r²SCAN+SOC gives Re substituting for Au in L12 AuCu3 (space group Pm-3m) (1 in 8) a density of states within about 0.4 eV of the Fermi energy of 0.347 states/eV per atom.
HSE12s predicts that V2RhGa (space group I4/mmm) has a density of states within about 0.4 eV of the Fermi energy of 0.409 states/eV per atom.
r2SCAN predicts that the point defect Sb_Nb in L12 NbRh3 (x_Sb = 11.1%) has a density of states within about 0.4 eV of the Fermi energy of 0.602 states/eV per atom.
r2SCAN gives Y3MnAl3Si2 (space group P-62m) (remark: not the ground state) a density of states within about 0.4 eV of the Fermi energy of 0.429 states/eV per atom, a spin polarization near E_F of -20.12 % and a maximum local spin moment of 2.909 Bohr magnetons.
LDA predicts that Re substituting for Sn in RhSn2 (space group I4/mcm) (1 in 16) has a density of states within about 0.4 eV of the Fermi energy of 0.531 states/eV per atom.
HSE06 gives CsZnTlF4 (space group Fmm2) a calculated density of 6.011 g/cm³, an average nearest-neighbor distance of 2.284 Å and an average distance between Zn and its 6 nearest neighbours of 2.071 Å.
HSE06 predicts that the MgBeSe2 (1 1 0) surface (space group I-42d) (film 10.0 angstroms in thickness) has a computed E_gap of 3.77 eV.
LDA gives the neutral point defect V_Cs (site 1 of 3) in ordered Cs1.5K0.5S (space group P-4m2) (cell size N_atoms = 24) (remark: doubtful: the moment doesn't fit the electron count, so bands are partly filled on this k-mesh) a total spin magnetic moment of the cell of 0.595 Bohr magnetons and a maximum local spin moment of 0.046 Bohr magnetons.
r2SCAN predicts that the point defect Al_Si in cadmium silicon arsenide (space group P-4m2) (substituted fraction x = 1/8) has a lattice parameter a of 3.951 Å, a c of 6.183 Å, a mean distance between the dopant and its 4 nearest neighbours of 2.481 Å and a ΔV_atom/V_atom of 0.448 %.
PBEsol predicts that the SrPdMnGe2 (1 0 0) surface (space group I-4m2) (film 4.3 angstroms in thickness) has a WF of 3.41 eV.
r²SCAN+rVV10 gives LaCrCl3F3 (space group Fmm2) a V/N of 24.7 A^3/atom.
r2SCAN predicts that NiPdPt6Ge4 (space group Pm) has a bulk modulus of 174 GPa.